At the GGA-PBEsol level, monoclinic Nb8Co4SnSb3 in #8 (lattice fixed to that of Hf8Co4SnSb3) shows a net spin moment of 0.21 Bohr magnetons per atom. At the r²SCAN level, hexagonal LaGdNi4Ga2 in #187 shows an elastic constant C13 of 55.94 GPa, an elastic constant C33 of 118.8 GPa, an elastic constant C44 of 22.82 GPa, a highest spin magnetic moment among all atomic sites of 7.020 μ_B, a polycrystalline Poisson's ratio ν (Hill average) of 0.329 and a polycrystalline longitudinal sound velocity of 4.219 km s⁻¹. At the PET-OMAD-S (machine-learned potential) level, cubic SrCu4Sn in #216 shows a formation enthalpy of -0.13 eV/atom. At the GGA-PBEsol level, tetragonal Pb3Ge2Sn in #119 shows a near-Fermi-level density of states (DOS, window half-width ≈ 0.2 eV) of 0.261 states/eV per atom. At the MACE-MPA-0 (machine-learned potential) level, Cu2Bi2TiO4SeS in Cmcm (remark: without LO-TO splitting) shows a highest-frequency Γ mode without LO–TO splitting of 610 1/cm. According to DD-r2SCANH, monoclinic Nb2O5 (niobium pentoxide) in #12 has a computed min. direct gap of 5.256 eV. In the lab, Nb2O5 (orthorhombic, Pbam) shows a band gap of 3.5 eV. According to HSE, orthorhombic ordered Sn0.4Ge0.6Se0.4Te0.6 in #44 (uniaxial strain ∥ [001]: -1.5%) has a computed bandgap energy of 0.20 eV. At the r²SCAN level, rhombohedral TiSi4C5 in #160 (uniaxial strain ∥ [1-100]: +1%) shows a c-axis lattice parameter of 38.52 angstrom, a ρ_calc of 3.341 g/cm3, a mean nearest-neighbour distance of 1.900 angstrom, a minimum first-shell coordination distance d_min of Si of 1.858 angstrom, a maximum first-shell bond length around silicon of 1.919 angstrom and an avg. transverse strain εT of -0.173 %.